- ZrS2 (space group R-3m): HSE06 calculated band gap 1.7 eV [experimental value: ZrS2 (phase not stated): band gap = 1.68 eV (indirect)]